First-principles data

HfTiSi6O16 (C2) by GGA-PBEsol → ΔE_mix vs. C2 TiSi3O8 and C2 HfSi3O8 -0.778 meV/atom